First-principles data

crystal, symmetry, functional, result
Pd5NbMg4, P4/mmm, r²SCAN, nearest neighbours (Mg–Pd) 2.73 Å; nearest neighbours (Nb–Pd) 2.83 Å
RuFeMnV, F-43m, r²SCAN, nearest neighbours (Mn–Fe) 2.56 Å; nearest neighbours (V–Ru) 2.56 Å
HfZr2C3, C2/m, r²SCAN, nearest neighbours (Hf–C) 2.33 Å; nearest neighbours (Zr–C) 2.34 Å
Sr2RhCu2, Immm, r²SCAN, nearest neighbours (Cu–Cu) 2.45 Å; nearest neighbours (Rh–Cu) 2.61 Å; nearest neighbours (Sr–Rh) 3.09 Å
GaRh3La4, Pmm2, r²SCAN, nearest neighbours (Rh–Ga) 2.63 Å; nearest neighbours (La–Rh) 2.76 Å
AgNa5S3, C2/c, r²SCAN, nearest neighbours (Ag–S) 2.69 Å; nearest neighbours (Na–S) 2.75 Å
Cu6BaTe6Se, P2, r²SCAN, nearest neighbours (Cu–Se) 2.38 Å; nearest neighbours (Cu–Te) 2.56 Å; nearest neighbours (Ba–Cu) 3.60 Å
Mn2ZrO6, C2/m, r²SCAN+U, nearest neighbours (Mn–O) 1.83 Å; nearest neighbours (Zr–O) 2.09 Å
Pd4ZrMg5, P4/mmm, r²SCAN, nearest neighbours (Mg–Pd) 2.73 Å; nearest neighbours (Zr–Zr) 3.11 Å
PaRb2I2Cl4, I4/mmm, r²SCAN+rVV10, nearest neighbours (Pa–Cl) 2.62 Å; nearest neighbours (Pa–I) 3.05 Å; nearest neighbours (Rb–I) 3.80 Å
MgSc5P6, C2/m, r²SCAN, nearest neighbours (Sc–P) 2.63 Å; nearest neighbours (Mg–P) 2.69 Å
AgNi12Sb3, P4/mmm, r²SCAN, nearest neighbours (Ni–Ni) 2.56 Å; nearest neighbours (Ni–Sb) 2.56 Å; nearest neighbours (Ni–Ag) 2.59 Å
Ga2Co7Sc3, R-3m, r²SCAN, nearest neighbours (Co–Co) 2.38 Å; nearest neighbours (Co–Ga) 2.43 Å; nearest neighbours (Sc–Co) 2.80 Å; nearest neighbours (Sc–Ga) 2.88 Å
AlMnEu3S7, P63, r²SCAN, nearest neighbours (Al–S) 2.21 Å; nearest neighbours (Mn–S) 2.40 Å; nearest neighbours (Eu–S) 2.82 Å
NaNb4(PO4)6, R-3, r²SCAN, nearest neighbours (P–O) 1.53 Å; nearest neighbours (Nb–O) 1.99 Å; nearest neighbours (Na–O) 2.48 Å
Sr6Si5N2, Pmmn, r²SCAN, nearest neighbours (Si–N) 1.74 Å; nearest neighbours (Si–Si) 2.44 Å; nearest neighbours (Sr–N) 2.47 Å; nearest neighbours (Sr–Si) 3.03 Å